We ran rev-vdW-DF2+SOC on monoclinic Ge2MnTe4 (space group C2/m, no. 12) and found that its density of states within about 0.4 eV of the Fermi level is 0.457 states/eV per atom, its largest spin moment on one atom is 3.628 μB and its largest orbital moment on one atom, in size is 0.058 μB.

We ran GGA-PBEsol on orthorhombic CdMg3O4 (space group Cmmm, no. 65) (remark: doubtful) and found that its hole mass (harmonic mean over directions) is 1.355 m_e.

We ran WC on cubic PbCa3F8 (space group Pm-3m, no. 221) ((001) plane strained biaxially by +0.8%) and found that its calculated band gap is 4.96 eV.

When solid hydrogen peroxide (HO) (P = 2 GPa) is calculated with HSE06+D3, the calculated smallest direct gap is 7.354 eV.